Ti₂RhGe₂ (space group C2/m) by r2SCAN meta-GGA => mean Ti Bader volume 11.3 Å^3, mean Rh Bader volume 18.6 Å^3, mean Ge Bader volume 18.8 Å^3
RbGdCdS₃ (space group Cmcm) by r2SCAN+rVV10 => mean Rb Bader volume 28.2 Å^3, mean Gd Bader volume 16.7 Å^3, mean Cd Bader volume 18.6 Å^3, mean S Bader volume 32.9 Å^3
BaMn₂Se₃ (space group Cmcm) by r2SCAN+rVV10 => mean Ba Bader volume 26.6 Å^3, mean Mn Bader volume 13.0 Å^3, mean Se Bader volume 31.9 Å^3
Na₄OsN₃ (space group Cc) by r2SCAN meta-GGA => mean Na Bader volume 9.5 Å^3, mean Os Bader volume 25.9 Å^3, mean N Bader volume 21.5 Å^3